Relaxed structures from a DFT study of Sn on S's site in Ge4Se3S (P-1)

They can include metastable forms and reference structures, such as a clean host or a free molecule. Learned potentials proposed many of the starting structures, and made any amorphous part.

A periodic cell (Ge72S17Se54Sn), relaxed in r2SCAN+rVV10:
144
Lattice="7.2487 8.5952 -10.8559 7.1351 8.7137 10.8612 10.3895 -8.62 10.8881" pbc="T T T"
S 5.513 6.36 -7.109
Se 7.832 9.298 -7.017
Ge 7.906 6.727 -6.815
Ge 12.333 10.408 -4.111
Ge 7.506 4.745 -3.917
Se 4.199 4.917 -3.86
Ge 9.891 7.63 -3.892
Se 10.032 5.1 -3.791
S 12.343 7.991 -3.789
Se 9.073 10.871 -3.83
Se 4.691 2.16 -1.619
Se 10.574 2.177 -1.623
Se 13 5.083 -1.619
Se 11.921 10.869 -1.608
Ge 2.166 1.826 -1.42
Ge 8.042 1.845 -1.421
Ge 13.926 1.849 -1.414
Se 7.169 4.951 -1.431
Ge 12.872 7.63 -1.429
Se 9.638 7.932 -1.418
Ge 11.779 13.414 -1.425
Ge 4.592 4.688 -1.317
Ge 10.504 4.696 -1.302
Ge 9.421 10.524 -1.308
Ge 7.186 7.45 -1.138
Ge 11.941 1.037 1.367
Ge 17.808 1.049 1.364
Ge 6.065 1.054 1.361
Ge 10.903 6.803 1.418
Ge 16.752 6.835 1.365
Ge 13.304 9.662 1.449
Ge 15.659 12.572 1.365
Ge 8.532 3.885 1.496
Ge 14.402 3.907 1.458
Se 3.55 0.691 1.635
Se 9.428 0.676 1.644
Se 15.303 0.677 1.65
Se 17.738 3.583 1.62
Se 14.246 6.449 1.648
Se 16.647 9.372 1.647
Se 13.146 12.206 1.622
Se 15.557 15.123 1.587
Se 5.99 3.584 1.678
Se 11.871 3.574 1.671
Se 8.402 6.423 1.73
Se 10.782 9.343 1.688
S 4.108 -2.203 3.804
S 9.963 -2.233 3.801
S 3.051 3.555 3.79
S 14.838 3.55 3.823
S 7.845 9.327 3.799
S 13.749 9.319 3.82
Se 10.178 12.26 3.835
Se 6.466 0.707 3.862
Se 12.342 0.695 3.864
S 8.956 3.52 3.854
Se 5.392 6.495 3.85
Se 11.304 6.472 3.91
Se 17.163 6.502 3.858
Se 16.038 12.281 3.875
Ge 6.502 -1.841 4.132
Ge 3.119 1.134 4.122
Ge 9.002 1.089 4.142
Ge 17.229 3.924 4.148
Ge 13.833 6.892 4.147
Ge 16.125 9.715 4.144
Ge 12.704 12.646 4.102
Ge 18.565 12.684 4.123
Ge 12.379 -1.858 4.152
Ge 14.87 1.124 4.151
Ge 5.432 3.938 4.152
Ge 11.345 3.912 4.167
Ge 7.903 6.916 4.204
Ge 10.229 9.712 4.159
Ge 14.444 -1.232 6.46
Ge 12.077 -4.054 6.744
Ge 6.187 -3.969 6.741
Ge 8.65 -1.007 6.722
Ge 10.988 1.794 6.709
Ge 16.955 1.996 6.652
Ge 7.58 4.763 6.735
Ge 13.452 4.782 6.721
Ge 9.92 7.568 6.747
Ge 15.774 7.599 6.75
Ge 12.376 10.548 6.74
Ge 18.249 10.538 6.748
Ge 19.373 4.771 6.762
Se 8.71 -3.562 7.012
S 11.033 -0.638 7.027
Se 7.62 2.211 7.012
Se 13.515 2.22 6.965
Se 12.444 7.984 7.024
Se 18.309 7.997 7.027
S 9.966 5.14 7.068
S 15.827 5.194 7.066
S 21.741 5.162 7.096
S 20.634 10.916 7.076
S 14.738 10.969 7.074
Sn 16.963 -0.644 7.165
Se 14.11 -0.685 9.012
Se 9.203 -6.426 9.241
Se 11.642 -3.538 9.223
Se 8.152 -0.66 9.211
Se 10.557 2.228 9.211
Se 16.428 2.261 9.163
Se 7.055 5.118 9.226
Se 12.931 5.095 9.216
Se 18.801 5.119 9.244
Se 9.467 8.003 9.241
Se 15.343 8.018 9.239
Se 21.218 8.022 9.252
Ge 11.575 -0.993 9.366
Ge 13.941 1.824 9.433
Ge 10.405 4.766 9.434
Ge 16.261 4.796 9.429
Ge 9.127 -3.89 9.519
Ge 8.053 1.871 9.505
Ge 6.96 7.647 9.521
Ge 12.837 7.631 9.522
Ge 18.71 7.648 9.534
Ge 15.404 -1.79 12.229
Ge 14.269 3.996 12.206
Ge 20.15 3.984 12.217
Ge 13.016 -4.704 12.298
Ge 11.925 1.082 12.292
Ge 17.811 1.06 12.308
Ge 16.691 6.844 12.3
Ge 10.848 6.862 12.293
Ge 22.566 6.851 12.275
Se 12.886 -2.156 12.472
Se 15.29 0.739 12.489
Se 11.761 3.626 12.49
Se 17.645 3.606 12.489
Se 14.158 6.526 12.497
Se 20.049 6.516 12.489
S 12.371 0.722 14.663
Se 14.676 3.641 14.71
Ge 12.435 -1.701 14.972
Ge 14.753 1.092 14.981
Ge 17.195 4.066 14.984
Ge 14.413 -1.017 17.621
Ge 16.862 1.919 17.616
Se 16.936 -0.623 17.905
S 19.245 2.259 17.954

A periodic cell (Ge72S17Se54Sn, charge +2), relaxed in r2SCAN+rVV10:
144
Lattice="7.2487 8.5952 -10.8559 7.1351 8.7137 10.8612 10.3895 -8.62 10.8881" pbc="T T T"
S 5.528 6.264 -7.111
Se 7.785 9.286 -6.942
Ge 7.923 6.758 -6.758
Ge 10.348 9.736 -6.723
Ge 7.749 4.468 -4.587
Ge 13.42 4.637 -4.113
Ge 12.344 10.429 -4.104
Se 4.061 4.831 -4.03
Ge 9.993 7.613 -4.018
Se 10.147 5.049 -3.887
S 12.379 8.001 -3.772
Se 6.967 5.44 -1.984
Se 4.707 2.235 -1.69
Se 10.571 2.174 -1.634
Se 12.97 5.081 -1.609
Se 11.95 10.881 -1.604
Ge 2.175 1.866 -1.456
Ge 8.032 1.921 -1.484
Ge 4.528 4.81 -1.494
Se 9.638 7.965 -1.475
Ge 13.914 1.865 -1.4
Ge 10.458 4.698 -1.372
Ge 12.886 7.626 -1.396
Ge 11.762 13.418 -1.427
Ge 9.471 10.499 -1.252
Ge 7.337 7.516 -0.417
Ge 5.997 1.072 1.338
Ge 11.865 1.058 1.333
Ge 17.778 1.02 1.42
Ge 8.488 3.817 1.422
Ge 14.359 3.906 1.437
Ge 10.961 6.828 1.352
Ge 16.731 6.814 1.368
Ge 13.303 9.651 1.425
Ge 15.614 12.601 1.353
Se 3.484 0.706 1.635
Se 9.345 0.725 1.625
Se 5.949 3.627 1.579
Se 11.822 3.591 1.632
Se 14.22 6.447 1.644
Se 13.119 12.204 1.61
Se 15.509 15.121 1.643
Se 15.243 0.686 1.664
Se 17.719 3.55 1.7
Se 8.421 6.404 1.681
Se 10.776 9.342 1.666
Se 16.627 9.351 1.672
S 4.067 -2.183 3.823
S 9.82 -2.177 3.801
Se 12.263 0.725 3.848
S 3.046 3.563 3.803
S 8.903 3.575 3.794
S 14.772 3.556 3.818
S 13.719 9.298 3.808
S 7.808 9.355 3.836
Se 10.157 12.233 3.805
Se 6.404 0.768 3.855
Se 11.251 6.476 3.857
Se 17.134 6.467 3.872
Se 16.053 12.227 3.893
Ge 6.462 -1.781 4.145
Ge 12.233 -1.812 4.136
Ge 8.94 1.149 4.135
Ge 5.439 3.947 4.086
Ge 11.3 3.923 4.125
Ge 13.778 6.871 4.146
Ge 12.672 12.496 4.08
Ge 14.784 1.126 4.154
Ge 17.158 3.915 4.187
Ge 7.813 6.972 4.242
Ge 16.095 9.636 4.169
Ge 10.217 9.692 4.151
Ge 14.639 -1.556 5.714
Ge 11.938 -4.065 6.707
Ge 8.701 -1.004 6.734
Ge 11.028 1.802 6.735
Ge 12.358 10.513 6.689
Ge 18.246 10.525 6.743
Ge 7.575 4.764 6.757
Ge 13.438 4.763 6.76
Ge 19.326 4.764 6.795
Ge 9.886 7.551 6.762
Ge 15.755 7.593 6.756
Ge 21.615 7.565 6.777
Se 8.699 -3.555 7.029
S 11.118 -0.647 7.001
Ge 16.947 1.835 6.963
Se 7.623 2.217 7.016
Se 13.542 2.213 7.029
Se 12.401 7.967 7.018
Se 18.288 7.979 7.027
S 14.772 10.865 6.993
Se 19.41 2.2 7.12
S 9.959 5.131 7.081
S 21.704 5.146 7.099
S 15.821 5.178 7.105
S 20.622 10.924 7.084
Sn 16.523 -0.877 7.496
Se 11.663 -3.54 9.215
Se 8.181 -0.663 9.228
Se 14.321 -0.636 9.161
Se 10.569 2.222 9.233
Se 7.037 5.137 9.236
Se 12.913 5.121 9.249
Se 9.452 8.029 9.243
Se 15.3 8.092 9.245
Se 9.194 -6.42 9.271
Ge 11.719 -1.004 9.307
Se 18.781 5.14 9.272
Se 21.203 8.03 9.271
Se 16.432 2.376 9.36
Ge 9.129 -3.877 9.534
Ge 13.963 1.85 9.531
Ge 8.072 1.864 9.517
Ge 10.396 4.763 9.45
Ge 16.24 4.903 9.485
Ge 6.943 7.671 9.504
Ge 12.793 7.669 9.524
Ge 18.691 7.668 9.539
Ge 14.196 4.04 12.204
Ge 20.11 3.999 12.189
Ge 22.452 6.901 12.2
Ge 12.996 -4.714 12.321
Ge 15.331 -1.72 12.258
Ge 11.9 1.092 12.311
Ge 10.808 6.873 12.306
Ge 16.582 6.892 12.282
Ge 17.735 1.145 12.393
Se 12.844 -2.147 12.476
Se 11.703 3.64 12.513
Se 17.607 3.658 12.533
Se 19.979 6.53 12.507
Se 14.066 6.572 12.499
Se 15.233 0.801 12.562
Se 15.731 -2.095 14.748
S 12.319 0.723 14.691
Se 14.61 3.686 14.72
Ge 12.411 -1.702 14.992
Ge 11.345 4.107 15.018
Ge 17.104 4.131 15.037
Ge 14.685 1.141 15.057
Ge 16.806 1.922 17.637
Se 16.895 -0.627 17.893
S 19.192 2.256 17.924

A periodic cell (Ge72S17Se54Sn, charge +4), relaxed in r2SCAN+rVV10:
144
Lattice="7.2487 8.5952 -10.8559 7.1351 8.7137 10.8612 10.3895 -8.62 10.8881" pbc="T T T"
S 5.624 6.422 -7.069
Se 7.878 9.194 -7.056
Ge 8.081 6.609 -6.87
Ge 7.597 4.621 -4.114
Ge 10.044 7.567 -4.114
Se 10.114 5.023 -3.845
S 12.423 7.968 -3.799
Se 4.694 2.199 -1.648
Se 10.595 2.172 -1.625
Se 7.116 5.004 -1.603
Se 13.01 5.07 -1.617
Se 9.549 7.981 -1.615
Se 11.887 10.869 -1.64
Ge 2.19 1.803 -1.429
Ge 8.086 1.797 -1.423
Ge 13.92 1.862 -1.443
Ge 12.9 7.608 -1.426
Ge 11.82 13.405 -1.415
Ge 4.593 4.721 -1.327
Ge 10.496 4.708 -1.338
Ge 9.386 10.511 -1.329
Ge 7.267 7.356 -0.619
Ge 6.012 1.072 1.339
Ge 11.842 1.11 1.258
Ge 17.814 1.052 1.298
Ge 14.288 3.995 1.311
Ge 10.944 6.873 1.315
Ge 8.471 3.845 1.394
Ge 16.728 6.815 1.378
Ge 13.274 9.726 1.434
Ge 15.672 12.518 1.358
Se 15.288 0.688 1.529
Se 15.64 15.066 1.539
Se 9.374 0.694 1.637
Se 5.944 3.607 1.64
Se 11.782 3.636 1.619
Se 17.751 3.558 1.646
Se 8.407 6.435 1.6
Se 14.208 6.504 1.629
Se 10.753 9.39 1.643
Se 3.513 0.684 1.678
Se 16.637 9.328 1.697
Se 13.14 12.265 1.676
S 14.778 3.575 3.749
S 4.148 -2.218 3.824
S 10.069 -2.218 3.828
Se 12.309 0.726 3.818
Ge 14.675 1.274 3.804
S 3.07 3.579 3.811
S 8.897 3.596 3.776
Se 11.23 6.508 3.83
S 7.835 9.356 3.82
S 13.697 9.355 3.813
Se 6.429 0.743 3.855
Se 17.15 6.424 3.882
Se 16.064 12.242 3.881
Se 10.174 12.271 3.859
Ge 12.431 -1.873 4.104
Ge 8.944 1.176 4.147
Ge 17.213 3.899 4.093
Ge 5.468 3.958 4.14
Ge 11.279 3.965 4.123
Ge 13.751 6.93 4.138
Ge 10.24 9.707 4.143
Ge 6.526 -1.808 4.167
Ge 3.189 1.187 4.182
Ge 7.865 6.965 4.179
Ge 16.073 9.69 4.18
Ge 12.684 12.649 4.176
Sn 16.174 0.047 5.675
Ge 6.188 -3.971 6.735
Ge 8.734 -1.096 6.716
Ge 5.12 1.803 6.739
Ge 13.514 4.723 6.75
Ge 7.617 4.753 6.73
Ge 9.942 7.543 6.743
Ge 15.906 7.511 6.713
Ge 12.385 10.532 6.729
Ge 18.26 10.554 6.734
Ge 11.955 -4.087 6.8
Ge 11.01 1.75 6.779
Ge 19.412 4.924 6.801
Ge 13.827 -1.135 6.853
Ge 16.845 2.512 6.906
Se 8.726 -3.603 7.02
Se 14.463 -3.522 7.044
Se 7.637 2.202 6.992
Se 13.517 2.19 7.035
Se 19.306 2.364 7.041
Se 6.581 7.975 7.003
Se 12.46 7.99 6.992
Se 18.359 7.994 7.024
S 11.212 -0.712 7.14
S 15.978 4.944 7.123
S 10.014 5.108 7.052
S 21.776 5.175 7.108
S 14.775 10.911 7.064
S 20.635 10.92 7.051
Se 9.2 -6.447 9.246
Se 8.2 -0.695 9.188
Se 10.567 2.197 9.248
Se 7.103 5.081 9.219
Se 12.988 5.092 9.222
Se 15.407 7.947 9.184
Se 9.516 7.978 9.229
Se 11.627 -3.611 9.307
Se 14.085 -0.666 9.285
Se 16.437 2.173 9.32
Se 18.877 5.148 9.309
Se 21.237 8.039 9.264
Ge 10.449 4.755 9.419
Ge 9.102 -3.92 9.539
Ge 8.056 1.835 9.493
Ge 7.01 7.61 9.499
Ge 12.888 7.624 9.49
Ge 11.544 -1.083 9.599
Ge 13.889 1.883 9.553
Ge 16.377 4.753 9.605
Ge 18.733 7.683 9.551
Ge 14.282 4.008 12.249
Ge 20.196 3.955 12.232
Ge 13.052 -4.72 12.315
Ge 15.36 -1.76 12.284
Ge 11.912 1.083 12.335
Ge 22.616 6.826 12.289
Ge 10.92 6.856 12.298
Ge 16.716 6.869 12.315
Ge 17.781 1.089 12.358
Se 12.866 -2.166 12.497
Se 15.26 0.769 12.538
Se 11.77 3.63 12.508
Se 17.671 3.619 12.504
Se 14.209 6.545 12.539
Se 20.109 6.505 12.513
S 12.347 0.716 14.694
Se 14.694 3.675 14.74
Se 15.764 -2.101 14.76
Ge 12.441 -1.705 15.003
Ge 14.731 1.118 15.038
Ge 11.354 4.063 15.004
Ge 17.222 4.054 15.007
Ge 14.451 -1.004 17.635
Ge 16.867 1.891 17.616
S 19.249 2.242 17.957

A periodic cell (Ge72S17Se54Sn, charge -1, atomic moments summing to 0.6 μB), relaxed in r2SCAN+rVV10:
144
Lattice="7.2487 8.5952 -10.8559 7.1351 8.7137 10.8612 10.3895 -8.62 10.8881" pbc="T T T"
S 5.472 6.379 -7.09
Se 7.834 9.344 -7.046
Ge 7.84 6.797 -6.688
Ge 10.36 9.737 -6.721
Ge 13.42 4.635 -4.085
Ge 12.364 10.39 -4.091
Ge 7.487 4.753 -3.942
Ge 9.896 7.646 -3.947
Sn 6.677 7.873 -3.892
Se 4.173 4.937 -3.84
Se 10.008 5.11 -3.802
S 12.403 7.993 -3.766
Se 9.079 10.873 -3.835
Se 4.687 2.15 -1.608
Se 10.555 2.191 -1.608
Se 12.974 5.087 -1.599
Se 11.932 10.864 -1.593
Se 9.611 7.943 -1.456
Ge 2.164 1.828 -1.411
Ge 8.02 1.836 -1.423
Ge 13.916 1.842 -1.399
Se 7.146 4.966 -1.447
Ge 12.86 7.643 -1.417
Ge 11.782 13.403 -1.41
Ge 4.591 4.682 -1.316
Ge 10.469 4.717 -1.312
Ge 9.427 10.511 -1.314
Ge 7.115 7.504 -1.249
Ge 17.808 1.054 1.336
Ge 6.067 1.046 1.373
Ge 11.942 1.027 1.388
Ge 10.889 6.801 1.411
Ge 16.755 6.822 1.394
Ge 15.655 12.6 1.378
Ge 8.523 3.888 1.493
Ge 14.4 3.903 1.48
Ge 13.306 9.67 1.466
Se 3.557 0.688 1.647
Se 17.728 3.584 1.644
Se 13.144 12.212 1.65
Se 15.55 15.129 1.637
Se 9.43 0.666 1.659
Se 15.304 0.674 1.658
Se 5.987 3.576 1.685
Se 11.868 3.565 1.687
Se 8.387 6.425 1.72
Se 14.243 6.445 1.669
Se 10.784 9.342 1.689
Se 16.648 9.36 1.665
S 4.118 -2.212 3.821
S 9.981 -2.237 3.828
S 14.834 3.539 3.846
S 3.053 3.565 3.8
S 7.847 9.318 3.801
S 13.748 9.316 3.836
Se 10.168 12.253 3.849
Se 6.472 0.701 3.878
Se 12.352 0.69 3.885
S 8.954 3.518 3.857
Se 5.392 6.494 3.853
Se 11.292 6.468 3.91
Se 17.15 6.501 3.892
Se 16.043 12.27 3.883
Ge 12.691 12.67 4.132
Ge 18.563 12.679 4.147
Ge 12.404 -1.858 4.19
Ge 6.505 -1.849 4.152
Ge 9.005 1.088 4.155
Ge 14.883 1.111 4.17
Ge 5.433 3.941 4.161
Ge 11.34 3.909 4.178
Ge 17.22 3.911 4.194
Ge 7.905 6.907 4.194
Ge 13.821 6.889 4.162
Ge 10.228 9.705 4.162
Ge 16.13 9.711 4.16
Ge 14.436 -1.173 6.597
Ge 10.995 1.778 6.74
Ge 16.96 1.923 6.66
Ge 13.464 4.753 6.739
Ge 12.064 -4.04 6.777
Ge 8.631 -0.997 6.77
Ge 7.589 4.757 6.754
Ge 19.375 4.767 6.774
Ge 9.915 7.559 6.761
Ge 15.758 7.59 6.78
Ge 12.38 10.527 6.757
Ge 18.233 10.543 6.77
Se 8.691 -3.558 7.039
Se 7.649 2.211 7.037
Se 13.528 2.193 6.992
Se 12.433 7.964 7.045
Se 18.296 7.999 7.044
S 11.014 -0.642 7.071
S 9.971 5.134 7.084
S 15.834 5.177 7.08
S 21.747 5.162 7.108
S 14.73 10.921 7.089
S 20.62 10.92 7.096
Se 14.023 -0.704 9.113
Se 9.192 -6.431 9.25
Se 10.572 2.228 9.241
Se 16.446 2.24 9.167
Se 7.056 5.117 9.241
Se 12.936 5.079 9.235
Se 11.621 -3.543 9.256
Se 8.149 -0.663 9.26
Se 18.8 5.118 9.254
Se 9.466 8.004 9.254
Se 15.348 7.999 9.273
Se 21.213 8.015 9.264
Ge 11.509 -0.988 9.431
Ge 16.263 4.769 9.444
Ge 9.114 -3.895 9.542
Ge 13.957 1.817 9.469
Ge 8.064 1.869 9.539
Ge 10.413 4.764 9.455
Ge 6.964 7.643 9.543
Ge 12.845 7.613 9.545
Ge 18.705 7.643 9.548
Ge 15.394 -1.795 12.222
Ge 14.277 3.99 12.226
Ge 20.151 3.986 12.229
Ge 13 -4.695 12.308
Ge 11.923 1.083 12.305
Ge 17.815 1.053 12.3
Ge 16.706 6.831 12.326
Ge 22.579 6.846 12.288
Ge 10.823 6.855 12.31
Se 12.871 -2.152 12.501
Se 15.292 0.735 12.497
Se 11.769 3.624 12.51
Se 17.647 3.605 12.503
Se 14.174 6.52 12.52
Se 20.057 6.516 12.513
S 12.373 0.723 14.676
Se 14.681 3.638 14.73
Ge 12.423 -1.702 14.998
Ge 14.756 1.089 14.99
Ge 17.206 4.063 14.999
Ge 14.415 -1.021 17.632
Ge 16.858 1.912 17.627
Se 16.935 -0.629 17.917
S 19.236 2.263 17.966

A periodic cell (Ge72S17Se54Sn, charge +3, atomic moments summing to 0.6 μB), relaxed in r2SCAN+rVV10:
144
Lattice="7.2487 8.5952 -10.8559 7.1351 8.7137 10.8612 10.3895 -8.62 10.8881" pbc="T T T"
S 5.603 6.33 -7.121
Se 7.876 9.145 -7.032
Ge 8.036 6.557 -6.87
Ge 7.573 4.644 -4.108
Ge 10.011 7.573 -4.088
Se 10.095 5.031 -3.841
S 12.394 7.972 -3.788
Se 4.688 2.187 -1.629
Se 10.579 2.176 -1.605
Se 7.105 5.032 -1.594
Se 13 5.069 -1.611
Se 9.546 7.963 -1.579
Se 11.92 10.851 -1.622
Ge 2.18 1.811 -1.421
Ge 8.055 1.864 -1.39
Ge 13.914 1.851 -1.43
Ge 12.863 7.608 -1.409
Ge 11.802 13.392 -1.415
Ge 4.589 4.719 -1.324
Ge 10.491 4.705 -1.334
Ge 9.411 10.497 -1.323
Ge 7.251 7.374 -0.595
Ge 17.82 1.023 1.325
Ge 6.017 1.065 1.346
Ge 11.871 1.091 1.297
Ge 10.928 6.862 1.322
Ge 15.68 12.506 1.341
Ge 8.475 3.841 1.404
Ge 14.313 3.964 1.353
Ge 16.729 6.801 1.38
Ge 13.28 9.683 1.429
Se 15.623 15.052 1.538
Se 15.304 0.654 1.583
Se 17.756 3.535 1.643
Se 5.948 3.6 1.64
Se 11.805 3.612 1.642
Se 8.389 6.433 1.62
Se 10.752 9.375 1.646
Se 13.15 12.217 1.632
Se 3.512 0.674 1.675
Se 9.399 0.693 1.672
Se 14.212 6.471 1.661
Se 16.636 9.322 1.674
S 4.13 -2.218 3.819
S 10.057 -2.217 3.835
S 3.073 3.545 3.81
S 14.794 3.549 3.783
S 8.9 3.597 3.79
Se 11.222 6.499 3.842
S 13.699 9.333 3.815
S 7.825 9.361 3.818
Se 10.174 12.26 3.843
Se 6.431 0.734 3.863
Se 12.342 0.712 3.853
Ge 14.725 1.237 3.877
Se 17.135 6.427 3.893
Se 16.045 12.24 3.869
Ge 12.427 -1.885 4.115
Ge 5.466 3.944 4.142
Ge 17.22 3.9 4.107
Ge 11.285 3.959 4.143
Ge 10.233 9.707 4.143
Ge 12.701 12.613 4.123
Ge 6.515 -1.82 4.163
Ge 3.196 1.146 4.184
Ge 8.945 1.178 4.169
Ge 13.744 6.92 4.168
Ge 19.67 6.887 4.161
Ge 7.847 6.974 4.199
Ge 16.083 9.684 4.165
Ge 18.579 12.659 4.15
Sn 16.251 0.113 5.81
Ge 6.187 -3.971 6.742
Ge 5.115 1.802 6.749
Ge 7.608 4.75 6.742
Ge 9.926 7.543 6.747
Ge 12.373 10.535 6.744
Ge 11.991 -4.075 6.775
Ge 13.944 -1.194 6.775
Ge 8.683 -1.043 6.75
Ge 10.996 1.777 6.764
Ge 16.965 2.523 6.831
Ge 13.443 4.804 6.783
Ge 19.421 4.83 6.776
Ge 15.772 7.616 6.778
Ge 18.238 10.533 6.753
Se 8.719 -3.577 7.028
Se 14.521 -3.583 7.033
Se 7.641 2.198 7.005
Se 13.524 2.224 7.006
Se 19.424 2.268 7.037
Se 12.445 7.984 7.01
Se 18.3 7.985 7.035
S 11.099 -0.663 7.105
S 9.998 5.117 7.07
S 15.824 5.191 7.14
S 21.777 5.168 7.108
S 14.754 10.941 7.087
S 20.623 10.918 7.069
Se 8.152 -0.677 9.227
Se 14.082 -0.672 9.226
Se 10.576 2.212 9.245
Se 7.076 5.092 9.225
Se 9.504 7.987 9.234
Se 9.195 -6.441 9.258
Se 11.629 -3.575 9.271
Se 16.441 2.25 9.252
Se 12.929 5.111 9.26
Se 18.823 5.126 9.265
Se 15.344 8.035 9.257
Se 21.226 8.022 9.269
Ge 10.406 4.758 9.446
Ge 9.109 -3.907 9.538
Ge 11.529 -1.035 9.516
Ge 8.065 1.852 9.512
Ge 13.914 1.882 9.493
Ge 16.3 4.817 9.541
Ge 6.998 7.62 9.5
Ge 12.837 7.652 9.525
Ge 18.716 7.658 9.539
Ge 14.27 4.006 12.239
Ge 20.165 3.958 12.222
Ge 13.046 -4.727 12.314
Ge 15.341 -1.762 12.278
Ge 11.91 1.077 12.323
Ge 10.904 6.84 12.297
Ge 22.615 6.779 12.271
Ge 16.713 6.865 12.322
Ge 17.763 1.102 12.354
Se 12.852 -2.174 12.504
Se 15.245 0.767 12.531
Se 11.758 3.627 12.509
Se 17.645 3.63 12.503
Se 14.199 6.543 12.534
Se 20.097 6.499 12.509
S 12.338 0.712 14.693
Se 14.68 3.671 14.739
Se 15.751 -2.11 14.757
Ge 14.72 1.115 15.033
Ge 17.21 4.059 15.011
Ge 14.423 -1.011 17.638
Ge 16.858 1.908 17.631
Se 16.95 -0.636 17.892
S 19.246 2.254 17.961

A periodic cell (Ge32S7Se24Sn), relaxed in r2SCAN+rVV10:
64
Lattice="-11.7588 0.0165 -0.0215 3.5389 -2.9523 -10.8487 -3.7098 -11.5476 0.0072" pbc="T T T"
Ge -7.004 -7.652 -9.583
Ge -11.807 -13.431 -9.532
Ge -5.906 -13.418 -9.55
Ge -9.364 -10.587 -9.484
Ge -1.004 -7.652 -9.518
Ge 1.348 -4.78 -9.484
Ge -4.545 -4.749 -9.453
Ge -3.437 -10.623 -9.436
Se -9.498 -8.036 -9.301
Se -7.062 -5.123 -9.344
Se -8.406 -13.786 -9.21
Se -2.53 -13.805 -9.194
Se -5.97 -10.89 -9.242
Se -0.113 -10.93 -9.2
Se -3.538 -8.052 -9.22
Se -1.147 -5.141 -9.197
S -8.898 -10.919 -7.094
S -3.015 -10.907 -7.064
Se -6.583 -7.958 -7.075
S -9.923 -5.186 -7.134
S -4.139 -5.108 -7.09
Se -0.659 -8.004 -7.012
Se -7.646 -2.26 -7.022
Se -1.773 -2.188 -7.041
Ge -9.889 -7.59 -6.778
Ge -7.532 -4.819 -6.849
Ge -8.84 -13.336 -6.678
Ge -2.971 -13.327 -6.665
Ge -12.384 -10.549 -6.697
Ge -6.524 -10.522 -6.744
Ge -1.711 -4.715 -6.665
Ge -4.101 -7.462 -6.642
Ge -7.981 -6.777 -4.265
Ge 0.378 -4.09 -4.27
Ge -10.25 -9.696 -4.12
Ge -4.392 -9.744 -4.143
Ge -2.137 -6.953 -4.123
Ge -5.786 -3.917 -4.124
Ge -3.133 -1.144 -4.146
Ge -8.937 -1.093 -4.05
Se -4.292 -12.262 -3.863
Se -11.42 -6.567 -3.869
Se -5.514 -6.423 -3.921
Se -10.166 -12.208 -3.795
S -7.903 -9.291 -3.824
Sn -8.738 -3.804 -3.809
S -3.116 -3.501 -3.819
S -2.036 -9.337 -3.75
Se -11.797 -3.592 -1.805
Se -4.948 -9.302 -1.675
Se -2.589 -6.394 -1.66
Se -8.465 -6.348 -1.714
Se -10.812 -9.306 -1.627
Se -5.855 -3.55 -1.554
Se -9.427 -0.625 -1.624
Se -3.532 -0.612 -1.64
Ge -7.463 -9.62 -1.483
Ge -2.619 -3.837 -1.518
Ge -13.332 -9.647 -1.391
Ge -10.948 -6.773 -1.353
Ge -5.072 -6.786 -1.392
Ge -0.156 -1.106 -1.38
Ge -5.999 -1.007 -1.289
Ge -8.185 -4.021 -0.648

A periodic cell (Ge32S7Se24Sn), relaxed in r2SCAN+rVV10:
64
Lattice="-11.7588 0.0165 -0.0215 3.5389 -2.9523 -10.8487 -3.7098 -11.5476 0.0072" pbc="T T T"
Ge -6.995 -7.655 -9.607
Ge -11.78 -13.46 -9.52
Ge -5.887 -13.447 -9.529
Ge -9.354 -10.596 -9.47
Ge -1.047 -7.711 -9.506
Ge -4.523 -4.793 -9.456
Ge 1.373 -4.827 -9.481
Ge -3.423 -10.619 -9.412
Se -9.497 -8.049 -9.3
Se -7.034 -5.141 -9.306
Se -8.386 -13.81 -9.192
Se -2.509 -13.844 -9.2
Se -0.099 -10.957 -9.172
Se -5.952 -10.92 -9.246
Se -3.571 -8.072 -9.238
Se -1.129 -5.187 -9.217
S -8.88 -10.926 -7.088
Se -6.55 -8.007 -7.085
S -9.928 -5.204 -7.128
S -4.089 -5.173 -7.098
S -3.006 -10.951 -7.041
Se -0.659 -8.037 -6.992
Se -7.638 -2.255 -7.011
Se -1.753 -2.236 -7.029
Ge -6.498 -10.553 -6.754
Ge -9.887 -7.613 -6.796
Ge -7.544 -4.803 -6.759
Ge -8.832 -13.346 -6.684
Ge -12.384 -10.574 -6.683
Ge -4.038 -7.552 -6.723
Ge -1.685 -4.773 -6.699
Ge 0.756 -1.833 -6.689
Ge -7.888 -6.955 -4.417
Ge 0.324 -4.091 -4.244
Ge -5.676 -3.921 -4.164
Ge -4.359 -9.791 -4.14
Ge -10.24 -9.698 -4.117
Ge -2.155 -6.985 -4.121
Ge -3.095 -1.163 -4.144
Se -11.445 -6.569 -3.869
Se -5.468 -6.444 -3.915
Sn -8.761 -3.962 -3.874
Ge -8.905 -1.186 -3.932
Se -4.258 -12.303 -3.827
Se -10.168 -12.22 -3.78
S -7.866 -9.367 -3.83
S -3.118 -3.526 -3.8
S -2.001 -9.374 -3.737
Se -8.495 -6.196 -1.878
Se -11.844 -3.614 -1.772
Se -4.917 -9.325 -1.669
Se -10.767 -9.287 -1.629
Se -2.599 -6.428 -1.638
Se -5.882 -3.532 -1.578
Se -9.408 -0.613 -1.558
Se -3.501 -0.612 -1.635
Ge -7.419 -9.632 -1.467
Ge -2.647 -3.872 -1.476
Ge -13.291 -9.619 -1.374
Ge -5.088 -6.807 -1.391
Ge -10.937 -6.733 -1.374
Ge -0.152 -1.123 -1.321
Ge -5.963 -1.006 -1.271
Ge -8.301 -3.77 -0.963
